DFT results

1. Cu4NbS4Cl (No. 5): r2SCAN, on the structure from r2SCAN+rVV10, of the electrons alone, at long wavelengths refractive index n (r2SCAN) 2.520, r2SCAN birefringence 0.210
2. CuAlSi2As4 (I-4): r2SCAN, on the structure from HSEsol, of the electrons alone, at long wavelengths refractive index n (r2SCAN) 3.436, r2SCAN birefringence 0.048